HNMe2 adsorbed on bare zinc-blende ZnS(110), adsorbed without dissociation, 0.82/nm² by r²SCAN+rVV10 -> shortest N_ads–Zn_surf bond distance 2.10 Å, largest change in C-N bond length on adsorption 0.021 Å, largest change in C-H bond length on adsorption -0.014 Å